DFT results

HISS gives the (101) surface of Ti3Nb2Ru5 in P4/mmm (9.0 Å film) (remark: doubtful: it includes the strain energy of another functional's geometry) an E<sub>surf</sub> of 3.19 J/m^2.
PBEsol+D3(BJ) predicts that a (010)-oriented TeO<sub>2</sub> surface in Fdd2, orthorhombic (7.9-Å-thick slab) has an EA of 2.32 eV.
r2SCAN gives a (110) slab of NbRuRhAl (t ≈ 8 Å, outermost Al atoms replaced with Ti) a work function φ of 4.60 eV.
LDA gives the (101) surface of Y3ScAg2 in P4/mmm (17.0 Å film) a work function φ of 3.58 eV.